Computed values

- hydroxylated (101) face of α-cristobalite SiO2 with 4.9 OH nm⁻² present as single silanols, band of the O-H stretch of OH bonded to Hf and Si (one mode per cell) at the reacting site after the step O-H* + Hf(NEt2)4 → O-Hf(NEt2)3* + HNEt2, 1.6 nm² per periodic cell: DFT-PBEsol (remark: not checked against measurements; the product may have lower forms; rough, from few k-points) in-plane IR intensity per cell (x + y) 130 km/mol